Relaxed structures from a DFT study of a free-standing (100) film of 6 cation layers cut from rutile (P42/mnm) SnO2; 2×1 cell, with 2 × (O replaced by 2 F) on each face per 30 Å² cell

They can include metastable forms, forms that only their symmetry keeps from distorting, and reference structures, such as a clean host or a free molecule. Many lattices were held, and may come from another functional. Learned potentials proposed many of the starting structures, and made any amorphous part.

A film (8 F, 20 O and 12 Sn atoms), relaxed in r2SCAN+rVV10:
40
Lattice="6.4011 0 0 0 4.7479 0 0 0 28.6" pbc="T T F"
F 3.179 1.295 6.982
F 6.38 1.295 6.982
F 1.579 3.787 7.56
F 4.78 3.787 7.56
Sn 3.179 0.049 8.406
Sn 6.38 0.049 8.406
O 1.579 0.882 9.379
O 4.78 0.882 9.379
O 3.179 3.281 9.774
O 6.38 3.281 9.774
Sn 1.579 2.404 10.744
Sn 4.78 2.404 10.744
O 3.179 1.519 11.698
O 6.38 1.519 11.698
O 1.579 3.883 12.167
O 4.78 3.883 12.167
Sn 3.179 0.035 13.114
Sn 6.38 0.035 13.114
O 1.579 0.936 14.057
O 4.78 0.936 14.057
O 3.18 3.31 14.543
O 6.38 3.31 14.543
Sn 1.579 2.409 15.485
Sn 4.78 2.409 15.485
O 3.18 1.51 16.432
O 6.38 1.51 16.432
O 1.579 3.893 16.902
O 4.78 3.893 16.902
Sn 3.18 0.03 17.856
Sn 6.38 0.03 17.856
O 1.58 0.908 18.825
O 4.78 0.908 18.825
O 3.18 3.256 19.221
O 6.38 3.256 19.221
Sn 1.58 2.423 20.193
Sn 4.78 2.423 20.193
F 3.18 1.412 21.04
F 6.381 1.412 21.04
F 1.58 3.669 21.618
F 4.781 3.669 21.618
